1. ZrTi3As2 in I4mm, #107: r2SCAN meta-GGA calculated band gap 0.00 eV
2. Rb2ScNpSe4 in P2/m, #10: HSE06 hybrid DFT calculated band gap 1.46 eV
3. C12H26N6O8 in P-1, #2: HSE06 hybrid DFT calculated band gap 6.58 eV
4. Pu3AsO3 in R-3: r2SCAN meta-GGA calculated band gap 0.00 eV